According to DD-PBE0 on HSE06 geometries, the aluminum-fluorine pair (Al_{Si}–F_{i}) in 4H-SiC (4H polytype, charge -1, spin 1/2, on the hexagonal site of Si, about C1 symmetry, nucleus: C with 4 Si at 1.88 to 1.89 Å, 2.8 Å from the atom with the most spin) (remark: this charge is never the stable one) has an isotropic HFCC for ¹³C of 19.7 MHz, an axial component b of the carbon-13 hyperfine tensor (A∥ = a + 2b) of 6.64 MHz and a N↑ − N↓ in the atom's Voronoi cell of 0.061 electrons.